DFT results

Crystal, Space group, System, Functional, Computed electronic band gap [eV], experiment
rutile GeO2, P42/mnm, +0.8% biaxial strain in the (001) plane, PBE0, 3.74, "unstrained GeO2 (rutile, P42/mnm): band gap = 4.68 eV"
InAg, "R-3m, no. 166", +1% (0001) biaxial strain, DFT-PBEsol, 0.00, -